DFT results

When cubic Cu6In2N [#225] is calculated with r²SCAN, the ΔH_f is 0.20 eV atom⁻¹.